Simulation summary

| Crystal | Case | Functional | Remark | Result |
|---|---|---|---|---|
| the gas-phase reaction CuCl(CO) → CuCl + CO | - | ωB97M(2)//PBE0-D3(BJ) | this method missed its lab check | bond dissociation enthalpy (BDE) at 298 K 195.9 kJ mol⁻¹ |
| gas-phase reaction SeHCl → SeCl + H | - | r2SCAN-D4//PBE0-D3(BJ) | - | bond dissociation enthalpy (BDE) at 298 K 291.2 kJ mol⁻¹ |
| gas-phase reaction Ni(C2Me2)(CO)3 → Ni(CO)3 + butyne | C2Me2: 2-butyne, butyne: 2-butyne | ωB97M(2)//PBE0-D3(BJ) | this method missed its lab check | bond dissociation enthalpy (BDE) at 298 K 101.3 kJ mol⁻¹ |
| gas-phase reaction AuCl(SMe2) → AuCl + Me2S | - | PBE0-D3(BJ) | this method missed its lab check | bond dissociation enthalpy (BDE) at 298 K 216.5 kJ mol⁻¹; reaction entropy at 298 K and 1 bar 150 J/(mol K) |
| gas-phase reaction MoCl5(NMe2) → MoCl5 + NMe2 | - | PBE0-D3(BJ) | not checked against measurements | bond dissociation enthalpy (BDE) at 298 K 130.5 kJ mol⁻¹; reaction entropy at 298 K and 1 bar 186 J/(mol K) |
| gas-phase reaction AlHF2 → AlF2 + H | - | CCSD(T)//PBE0-D3(BJ) | not checked against measurements | bond dissociation enthalpy (BDE) at 298 K 360.9 kJ mol⁻¹ |
| the gas-phase reaction AsMe2(hmds) → AsMe2 + hmds | hmds: bis(trimethylsilyl)amido | ωB97M-V//PBE0-D3(BJ) | not checked against measurements | bond dissociation enthalpy (BDE) at 298 K 292.0 kJ mol⁻¹; Gibbs free energy of reaction at 298 K and 1 bar 227 kJ mol⁻¹; Gibbs free energy of reaction at 500 K and 1 bar 183 kJ mol⁻¹; Gibbs free energy of reaction at 700 K and 1 bar 140 kJ mol⁻¹ |
| gas-phase reaction In(SiMe3)Cl2 → InCl2 + SiMe3 | - | ωB97M(2)//PBE0-D3(BJ) | not checked against measurements | bond dissociation enthalpy (BDE) at 298 K 279.7 kJ mol⁻¹ |
| gas-phase reaction GaCl3(C2H4) → GaCl3 + C2H4 | - | ωB97M(2)//PBE0-D3(BJ) | this method missed its lab check | bond dissociation enthalpy (BDE) at 298 K 43.7 kJ mol⁻¹ |
| gas-phase reaction As(SiMe3)3 → As(SiMe3)2 + SiMe3 | - | PBE0-D3(BJ) | - | bond dissociation enthalpy (BDE) at 298 K 299.1 kJ mol⁻¹; reaction entropy at 298 K and 1 bar 210 J/(mol K) |
| gas-phase reaction B(OMe)3 → B(OMe)2 + OMe | - | ωB97M-V//PBE0-D3(BJ) | not checked against measurements | bond dissociation enthalpy (BDE) at 298 K 564.3 kJ mol⁻¹; Gibbs free energy of reaction at 298 K and 1 bar 510 kJ mol⁻¹; Gibbs free energy of reaction at 500 K and 1 bar 471 kJ mol⁻¹; Gibbs free energy of reaction at 700 K and 1 bar 432 kJ mol⁻¹ |
| gas-phase reaction GaEtCl2 → GaEtCl + Cl | - | CCSD(T)//PBE0-D3(BJ) | not checked against measurements | bond dissociation enthalpy (BDE) at 298 K 424.7 kJ mol⁻¹ |
| gas-phase reaction MoCl3 → MoCl2 + Cl | - | ωB97M-V//PBE0-D3(BJ) | - | bond dissociation enthalpy (BDE) at 298 K 383.2 kJ mol⁻¹; Gibbs free energy of reaction at 298 K and 1 bar 343 kJ mol⁻¹; Gibbs free energy of reaction at 500 K and 1 bar 315 kJ mol⁻¹; Gibbs free energy of reaction at 700 K and 1 bar 287 kJ mol⁻¹ |
| gas-phase reaction Y(acac)3 → Y(acac)2 + acac | acac: acetylacetonato | ωB97M-V//PBE0-D3(BJ) | not checked against measurements; the functionals disagree widely | bond dissociation enthalpy (BDE) at 298 K 543.5 kJ mol⁻¹; Gibbs free energy of reaction at 298 K and 1 bar 485 kJ mol⁻¹; Gibbs free energy of reaction at 500 K and 1 bar 441 kJ mol⁻¹; Gibbs free energy of reaction at 700 K and 1 bar 397 kJ mol⁻¹ |
| gas-phase reaction Ni(nacnac)2 → Ni(nacnac) + nacnac | nacnac: N,N'-dimethyl-2,4-pentanediiminato | r2SCAN-D4//PBE0-D3(BJ) | not checked against measurements | bond dissociation enthalpy (BDE) at 298 K 363.4 kJ mol⁻¹ |
| gas-phase reaction WOCl4(OH2) → WOCl4 + H2O | - | CCSD(T)//PBE0-D3(BJ) | - | bond dissociation enthalpy (BDE) at 298 K 58.6 kJ mol⁻¹ |
| gas-phase reaction W(tBu)F5 → WF5 + tBu | - | r2SCAN-D4//PBE0-D3(BJ) | - | bond dissociation enthalpy (BDE) at 298 K 178.5 kJ mol⁻¹ |
| gas-phase reaction VOF3 → VOF2 + F | - | r2SCAN-D4//PBE0-D3(BJ) | - | bond dissociation enthalpy (BDE) at 298 K 521.3 kJ mol⁻¹ |
| gas-phase reaction W(OH)6 → W(OH)5 + OH | - | CCSD(T)//PBE0-D3(BJ) | not checked against measurements | bond dissociation enthalpy (BDE) at 298 K 322.1 kJ mol⁻¹ |
| gas-phase reaction BMeF2 → BMeF + F | - | PBE0-D3(BJ) | not checked against measurements | bond dissociation enthalpy (BDE) at 298 K 699.9 kJ mol⁻¹; reaction entropy at 298 K and 1 bar 144 J/(mol K) |
| the gas-phase reaction W(PF3)5 → W(PF3)4 + PF3 | - | r2SCAN-D4//PBE0-D3(BJ) | this method missed its lab check | bond dissociation enthalpy (BDE) at 298 K 196.4 kJ mol⁻¹ |
| the gas-phase reaction TiCl3(NH2) → TiCl2(NH2) + Cl | - | r2SCAN-D4//PBE0-D3(BJ) | - | bond dissociation enthalpy (BDE) at 298 K 415.0 kJ mol⁻¹ |
| gas-phase reaction Fe(chd)(CO)3 → Fe(CO)3 + chd | chd: 1,3-cyclohexadiene | ωB97M-V//PBE0-D3(BJ) | not checked against measurements; unsure, as CCSD(T) disagrees | bond dissociation enthalpy (BDE) at 298 K 229.3 kJ mol⁻¹; Gibbs free energy of reaction at 298 K and 1 bar 162 kJ mol⁻¹; Gibbs free energy of reaction at 500 K and 1 bar 115 kJ mol⁻¹; Gibbs free energy of reaction at 700 K and 1 bar 69 kJ mol⁻¹ |
| gas-phase reaction W(NtBu)2H2 → W(NtBu)2H + H | - | CCSD(T)//PBE0-D3(BJ) | not checked against measurements | bond dissociation enthalpy (BDE) at 298 K 340.2 kJ mol⁻¹ |
| gas-phase reaction IrCp(CO)(SMe2) → IrCp(CO) + Me2S | - | PBE0-D3(BJ) | not checked against measurements; a ground state's spin is unsure | bond dissociation enthalpy (BDE) at 298 K 211.1 kJ mol⁻¹; reaction entropy at 298 K and 1 bar 193 J/(mol K) |
| the gas-phase reaction AlMe3(NH2Me) → AlMe3 + MeNH2 | - | PBE0-D3(BJ) | this method missed its lab check | bond dissociation enthalpy (BDE) at 298 K 110.7 kJ mol⁻¹; reaction entropy at 298 K and 1 bar 163 J/(mol K) |
| gas-phase reaction Ti(NMe2)3(OSiH3) → Ti(NMe2)2(OSiH3) + NMe2 | - | CCSD(T)//PBE0-D3(BJ) | not checked against measurements | bond dissociation enthalpy (BDE) at 298 K 344.5 kJ mol⁻¹ |
| gas-phase reaction BHMe2 → BMe2 + H | - | ωB97M(2)//PBE0-D3(BJ) | not checked against measurements | bond dissociation enthalpy (BDE) at 298 K 435.3 kJ mol⁻¹ |
| gas-phase reaction Ag(hfac)(py) → Ag(hfac) + pyridine | hfac: hexafluoroacetylacetonato, py: pyridine | CCSD(T)//PBE0-D3(BJ) | not checked against measurements | bond dissociation enthalpy (BDE) at 298 K 123.4 kJ mol⁻¹ |
| gas-phase reaction YCp2(NEtMe) → YCp2 + NEtMe | - | PBE0-D3(BJ) | not checked against measurements | bond dissociation enthalpy (BDE) at 298 K 333.9 kJ mol⁻¹; reaction entropy at 298 K and 1 bar 205 J/(mol K) |
| gas-phase reaction Y(OMe)3 → Y(OMe)2 + OMe | - | r2SCAN-D4//PBE0-D3(BJ) | not checked against measurements | bond dissociation enthalpy (BDE) at 298 K 432.5 kJ mol⁻¹ |
| gas-phase reaction Fe(CO)4(PF3) → Fe(CO)3(PF3) + CO | - | PBE0-D3(BJ) | this method missed its lab check | bond dissociation enthalpy (BDE) at 298 K 160.3 kJ mol⁻¹; reaction entropy at 298 K and 1 bar 175 J/(mol K) |